Al<sub>2</sub>Ge<sub>2</sub>O<sub>7</sub> (space group P2<sub>1</sub>/c, #14); MACE-MPA-0 (machine-learned potential); formation energy: -2.39 eV atom⁻¹
(100)-oriented BaAg<sub>2</sub>BSe<sub>4</sub> surface (space group I-42m, #121), 13.6 Å thick; DFT (LDA); DOS within ~0.2 eV of E<sub>F</sub>: 0.426 states/eV per atom
In4Ga4As3Sb5 (space group Pmm2), neutral As interstitial, 32-atom cell; DFT-HSE06; calculated electronic gap between occupied and empty levels: 0.000 eV
CaZrP2, (11-20) film, about 9 Å thick (on the ordered crystal's own axes), with Mg for the outermost Ca; HSE12s+SOC; valence band maximum below the vacuum level: 4.61 eV
yttrium tin silicide (Y<sub>5</sub>SnSi<sub>2</sub>) (space group I4/mcm, #140), neutral missing tin atom, cell size N<sub>atoms</sub> = 32; DFT-r2SCAN; average outward displacement of the defect's nearest neighbors: 0.036 Å; max. displacement of host atoms: 0.174 Å
(0001)-oriented intermetallic AgCu<sub>2</sub>Al<sub>4</sub> surface (space group R-3m, #166), 15.3 Å thick; DFT-HSE06 (remark: doubtful); DOS within ~0.2 eV of E<sub>F</sub>: 0.216 states/eV per atom
ZrAg2 (space group I4/mmm), (100) surface, 7.0 Å film; HSEsol; calculated energy band gap: 0.00 eV
HfTaS3Se (space group Pm); rVV10; cell volume per atom: 22.0 Å³/atom
Cs2NaVI6 (space group P-3m1), neutral Na interstitial, 30-atom cell; DFT-r2SCAN; DOS spin polarization near E<sub>F</sub>: 99.61 %; net spin magnetization integrated over the cell: 7 Bohr magnetons; maximum local spin moment: 2.406 Bohr magnetons
2H-TaSe<sub>2</sub> (space group P6<sub>3</sub>/mmc, #194), selenium-site tin, on 1 of 16 sublattice sites; DFT-r2SCAN (remark: doubtful: the cells may differ in a second way, such as a distortion that only some of them made, so their differences needn't come from the stated change); DOS within ~0.4 eV of E<sub>F</sub>: 0.534 states/eV per atom
Ge<sub>3</sub>Sn<sub>4</sub>Si (space group I-42m, #121); OFR2 (remark: doubtful: it includes the strain energy of another functional's geometry); formation energy: 0.05 eV atom⁻¹
scandium indium nitride (ScIn<sub>2</sub>N<sub>3</sub>) (space group P3m1, #156), (11-20) facet, 7.0 Å thick; DFT-PBEsol; surface energy per unit area: 1.51 J/m²
(10-10)-oriented Nb surface (space group P6<sub>3</sub>/mmc, #194), 14.1 Å thick; DFT-HSE06; vacuum work function: 3.85 eV [experimental value: Nb (Im-3m): work function 4.01 eV (wire, thermionic emission)]
BeHg6Te7 (space group R3); DFT-r2SCAN; a: 12.02 Å; cell parameter along the c axis: 11.16 Å
(010)-oriented intermetallic Y<sub>2</sub>IrNi surface (space group P2<sub>1</sub>/m, #11), 8.1 Å thick; r2SCAN+rVV10; surface energy per unit area: 1.71 J/m²
ZrTi3Fe4H4 (space group Fmm2); DFT-r2SCAN; ν (Hill average): 0.306; polycrystalline P-wave velocity: 6.740 km/s; speed of sound (shear waves, polycrystal): 3.563 km/s; θ<sub>D</sub> from the mean sound velocity: 555.0 K